crystal, space group, system, functional, Fermi-level DOS per atom [states/(eV atom)]
Al3Sc, Pm-3m, "randomly placed Ti atoms on Sc sites, 5.8 per 100 lattice sites, or 23% of the Sc sites", LDA on PBEsol geometries, 0.34
cubic copper (Cu), No. 225, "randomly placed Ru atoms on Cu sites, 12.0 defects per 100 lattice sites", PBEsol, 0.53